Calculated properties

Within rev-vdW-DF2, an adlayer of atomic O on Co(0001) (0.85 nm² cell) (remark: not checked against measurements) is found to have a ΔEf per adsorbate at 1.2 nm^-2 vs. O2(g), mean of -2.76 eV, a ΔEf per adsorbate at 4.7 nm^-2 vs. O2(g), mean of -2.78 eV, a ΔEf per adsorbate at 7.1 nm^-2 vs. O2(g), mean of -2.57 eV, a ΔEf per adsorbate at 9.4 nm^-2 vs. O2(g), mean of -2.43 eV, a ΔEf per adsorbate at 11.8 nm^-2 vs. O2(g), mean of -2.28 eV and a ΔEf per adsorbate at 14.1 nm^-2 vs. O2(g), mean of -2.13 eV.
an adlayer of Cp on Al-terminated Al3Ti(110) (1.4 nm² cell) was studied in r2SCAN+rVV10//rev-vdW-DF2 (remark: not checked against measurements; lies above a mixture of thinner and denser layers in rev-vdW-DF2), where its adsorbate formation energy averaged over the layer, 5.0 nm⁻², with chemical potentials set by CH4(g) and H2(g) equals 6.65 eV.
Within r2SCAN+rVV10//rev-vdW-DF2, a layer of adsorbed N(CH3)2 on silicon-terminated Mo3Si (110) (lateral cell area: 1.35 nm²) (remark: not checked against measurements) is found to have an E_f/adsorbate (mean) at 5.2 per nm², gas references CH4, NH3 and H2 of 1.58 eV and an E_f/adsorbate (mean) at 5.9 per nm², gas references CH4, NH3 and H2 of 1.75 eV.
the I* adlayer on Si-terminated ZrSi2(021) (cell axes c < a < b) (lateral cell area: 0.92 nm²) was studied in RPBE//rev-vdW-DF2 (remark: not checked against measurements; the surface itself rearranges; at best metastable in rev-vdW-DF2), where its ΔEf per adsorbate at 7.6 nm^-2 vs. I2(g), mean equals -0.70 eV.
an adlayer of CHC on Mo(110) (1.12 nm² cell) was studied in r2SCAN+rVV10//rev-vdW-DF2 (remark: a forced packing, past saturation), where its adsorbate formation energy averaged over the layer, 8.0 nm⁻², with chemical potentials set by CH4(g) and H2(g) equals 2.16 eV.
the CH3O* adlayer on β-Mo2N(001) (Mo/N termination) (lateral cell area: 1.08 nm²) was studied in optB88-vdW//rev-vdW-DF2 (remark: not checked against measurements; the surface itself rearranges; a forced packing, past saturation), where its E_f/adsorbate (mean) at 12.0 per nm², gas references CH4, H2O and H2 equals 0.61 eV and its E_f/adsorbate (mean) at 13.0 per nm², gas references CH4, H2O and H2 equals 0.95 eV.
Within RPBE//rev-vdW-DF2, Al(CH3)(ads) on Ni(111) (lateral cell area: 0.85 nm²) (remark: not checked against measurements) is found to have an average formation energy per adsorbed species at 1.2 per square nanometre, referred to solid aluminum and the gases CH4 and H2 of -0.53 eV, an average formation energy per adsorbed species at 3.5 per square nanometre, referred to solid aluminum and the gases CH4 and H2 of -0.52 eV, an average formation energy per adsorbed species at 4.7 per square nanometre, referred to solid aluminum and the gases CH4 and H2 of -0.50 eV, an average formation energy per adsorbed species at 5.9 per square nanometre, referred to solid aluminum and the gases CH4 and H2 of -0.48 eV, an average formation energy per adsorbed species at 7.1 per square nanometre, referred to solid aluminum and the gases CH4 and H2 of -0.42 eV and an average formation energy per adsorbed species at 8.3 per square nanometre, referred to solid aluminum and the gases CH4 and H2 of -0.31 eV.
an adlayer of RuCp on Ru/Si-terminated CsCl-type RuSi(110) (lateral cell area: 1.7 nm²) was studied in rev-vdW-DF2 (remark: not checked against measurements), where its average formation energy per adsorbed species at 0.6 per square nanometre, referred to solid ruthenium and the gases CH4 and H2 equals 5.35 eV, its average formation energy per adsorbed species at 1.2 per square nanometre, referred to solid ruthenium and the gases CH4 and H2 equals 5.37 eV, its average formation energy per adsorbed species at 1.8 per square nanometre, referred to solid ruthenium and the gases CH4 and H2 equals 5.39 eV, its average formation energy per adsorbed species at 2.4 per square nanometre, referred to solid ruthenium and the gases CH4 and H2 equals 5.44 eV, its average formation energy per adsorbed species at 2.9 per square nanometre, referred to solid ruthenium and the gases CH4 and H2 equals 5.52 eV and its average formation energy per adsorbed species at 3.5 per square nanometre, referred to solid ruthenium and the gases CH4 and H2 equals 5.62 eV.